DFT results

La4Pd4ZnSn3 (space group Pm) was studied in DFT (r2SCAN), where its volume per atom equals 23.9 Å³ per atom.
Neutral C at an interstitial site in SrRh6Ge3Si (space group P-6m2) (33-atom supercell, referenced to the pure elements) was studied in DFT-PBEsol, where its energy of formation equals 2.02 eV.
Within MS1, a neutral La-on-Zr antisite defect in LaZr2CrN4 (space group P2_1/m) (32-site supercell) is found to have a density of states N(E) averaged over approximately EF ± 0.4 eV of 0.404 states/eV per atom, a spin polarization around the Fermi energy of -9.87 % and a total spin moment per cell of 7.29 μ_B.
A Ru atom occupying a Sb lattice site in famatinite (Cu3SbS4) (substituted fraction x = 1/4) was studied in DFT (LDA), where its density of states N(E) averaged over approximately EF ± 0.4 eV equals 0.303 states/eV per atom.
The (100) surface plane of ordered CuIn0.5Al0.5S2 (space group I-42m) (10.8 Å thin film) was studied in PET-MAD-S 1.6 (machine-learned potential), where its specific surface energy equals 0.97 J/m^2.
Within PET-OMAD-S (machine-learned potential), the (100) surface plane of CsNaZnS2 (space group C2/c) (10.0 Å thin film) is found to have a specific surface energy of 0.47 J/m^2.
Within hybrid DFT (HSE06), Ir3Rh15Al17Ga (space group Cm) is found to have a density of states N(E) averaged over approximately EF ± 0.4 eV of 0.228 states/eV per atom.
The (010) surface plane of Rb5H3Cl2 (space group C2/m) (4.3 Å thin film) was studied in r²SCAN+D4 (remark: doubtful: the cells may differ in a second way, such as a distortion that only some of them made, so their differences needn't come from the stated change), where its E_vac − E_VBM equals 3.87 eV.
Within DFT-PBEsol, ZrPtGa (space group P-62m) is found to have a density of states N(E) averaged over approximately EF ± 0.4 eV of 0.364 states/eV per atom.
Fr2WF6 (space group Fm-3m) was studied in M11-L, where its density of states N(E) averaged over approximately EF ± 0.4 eV equals 0.935 states/eV per atom.
Within HSE06+D3, a two-dimensional crystal of ordered Hf0.5Zr0.25Ti0.25Se2 (space group P2) (2-layer-thick film) is found to have a theoretical minimum direct energy gap of 0.867 eV.
Within WC, a neutral vacancy on the Hf sublattice (site 2 of 2) in ordered Hf2CSi0.5Ge0.5 (space group P-6m2) (32-site supercell) is found to have a density of states N(E) averaged over approximately EF ± 0.4 eV of 0.296 states/eV per atom.
The (100) surface plane of MgAuCu2 (space group I4/mmm) (3.9 Å thin film) was studied in DFT (r2SCAN), where its specific surface energy equals 1.26 J/m^2.
SrMnF6 (space group R-3m) was studied in r²SCAN+rVV10, where its reciprocal of the direction-averaged inverse hole effective mass equals 4.155 m_e and its largest single-site spin moment (m_max) equals 2.560 μ_B.
The (111) surface plane of L12 AgCu3 (8.6 Å thin film) was studied in MS-B86bl, where its theoretical Eg equals 0.00 eV.
Within HSE12s, the (11-20) surface of MnCu3Al6 (space group P3m1) (8.2 Å film) is found to have a density of states N(E) averaged over approximately EF ± 0.2 eV of 0.241 states/eV per atom and a largest single-site spin moment (m_max) of 4.323 μ_B.